Ru substituting for Mo in MoB in C2/c (1 in 14) was studied in r²SCAN+SOC, where its N(E) within ~0.4 eV of EF equals 0.420 states/eV per atom.
Within r2SCAN, Ir2 V1 W1 in P4/mmm, tetragonal is found to have a N(E) within ~0.4 eV of EF of 0.751 states/eV per atom.
A Si-for-Sb substitution in Hf2 Sb1 in I4/mmm, tetragonal (1/16 substitution) was studied in HSE06, where its N(E) within ~0.4 eV of EF equals 0.546 states/eV per atom.
An In-for-Mn substitution in tetragonal MnN (1/16 substitution) was studied in vdW-DF2, where its N(E) within ~0.4 eV of EF equals 0.416 states/eV per atom, its spin polarisation near the Fermi level equals 0.17 %, its net magnetic moment of the simulation cell (spin only) equals 4.194 μB and its maximum site-projected spin moment equals 3.254 μB.
A neutral Al-on-La antisite defect in Al3 Cu1 La2 Zn4 in P-4m2, tetragonal (supercell of 30 atoms) was studied in BLYP, where its N(E) within ~0.4 eV of EF equals 0.450 states/eV per atom.
Within PBEsol, a C-for-B substitution in B1 In1 Zr3 in Pm-3m, cubic (12.5% C doping) is found to have a N(E) within ~0.4 eV of EF of 0.580 states/eV per atom.
As5 Ga8 N3 in I4/mmm, tetragonal was studied in PBEsol, where its N(E) within ~0.4 eV of EF equals 0.400 states/eV per atom.
Within vdW-DF-cx, a Ni-for-Co substitution (6-fold site) in B1 Co4 La1 in P6/mmm, hexagonal (12.5% Ni doping) is found to have a N(E) within ~0.4 eV of EF of 1.225 states/eV per atom, a spin polarisation near the Fermi level of -45.18 %, a net magnetic moment of the simulation cell (spin only) of 5.083 μB and a maximum site-projected spin moment of 1.499 μB.
A Cr-for-Ge substitution in Ge1 Ni2 in P63/mmc, hexagonal (25% Cr doping) was studied in HSEsol (remark: doubtful: the cells may be in different spin or electronic states, so their differences needn't come from the stated change), where its N(E) within ~0.4 eV of EF equals 0.382 states/eV per atom and its net magnetic moment of the simulation cell (spin only) equals 4.696 μB.
A neutral Ti vacancy defect (site 1 of 3) in C3 P2 Ti5 in R-3m, rhombohedral (supercell of 40 atoms) was studied in PBEsol, where its N(E) within ~0.4 eV of EF equals 0.432 states/eV per atom.
Neutral O at an interstitial site in Ir1 Mg1 P1 in P31m, trigonal (supercell of 27 atoms) was studied in r²SCAN+rVV10, where its N(E) within ~0.4 eV of EF equals 0.232 states/eV per atom.
A neutral Ti-on-Sn antisite defect in Pd1 Sn1 Ti6 in Pm-3, cubic (supercell of 32 atoms) was studied in PBEsol, where its N(E) within ~0.4 eV of EF equals 1.334 states/eV per atom.
Within PBEsol, Ni2GaGeO6 in R3 is found to have a N(E) within ~0.4 eV of EF of 0.254 states/eV per atom, a spin polarisation near the Fermi level of 73.89 % and a maximum site-projected spin moment of 1.198 μB.
Au5In6Sb4 in P1 was studied in r²SCAN+D4, where its N(E) within ~0.4 eV of EF equals 0.356 states/eV per atom.
Br substituting for S (next to 1 Ag and 3 Ni) in Ni6AgS8 in R-3 (1 in 16) was studied in r2SCAN, where its N(E) within ~0.4 eV of EF equals 0.550 states/eV per atom.
Within HSE06, Fe5Al8 in I-43m is found to have a N(E) within ~0.4 eV of EF of 0.294 states/eV per atom, a spin polarisation near the Fermi level of -6.57 % and a maximum site-projected spin moment of 2.863 μB.
Within LDA, a neutral N-on-As antisite in In2AlN2As in Imm2 (30-atom cell) is found to have a N(E) within ~0.4 eV of EF of 0.059 states/eV per atom.
A neutral Ti vacancy (site 2 of 3) in NbTi3O8 in Pmm2 (24-atom cell) was studied in r2SCAN (remark: doubtful: a missing or small moment may come from starting with too little spin, or none), where its N(E) within ~0.4 eV of EF equals 0.657 states/eV per atom.
S4 Zr5 in I4/m, tetragonal was studied in AM05, where its N(E) within ~0.4 eV of EF equals 0.662 states/eV per atom.
Within PBEsol, Ca substituting for Rb in Rb2PdAgF6 in I4/mmm (1 in 6) is found to have a N(E) within ~0.4 eV of EF of 0.315 states/eV per atom.
A neutral Al vacancy defect (site 4 of 5) in ordered SrGa0.5Al3.5 in P-4m2, tetragonal (supercell of 40 atoms) was studied in r²SCAN+SOC, where its N(E) within ~0.4 eV of EF equals 0.273 states/eV per atom.
Within OFR2, Ta5 Ti1 in P21/m, monoclinic is found to have a N(E) within ~0.4 eV of EF of 1.438 states/eV per atom.
A neutral Mo-on-W antisite defect in ordered W0.5Mo0.5Ru3 in P-3m1, trigonal (supercell of 48 atoms) was studied in SG4, where its N(E) within ~0.4 eV of EF equals 1.000 states/eV per atom.
Within HSE06, a Ge-for-Si substitution in Nb5 P1 Si2 in Fmmm, orthorhombic (1/8 substitution) is found to have a N(E) within ~0.4 eV of EF of 0.417 states/eV per atom.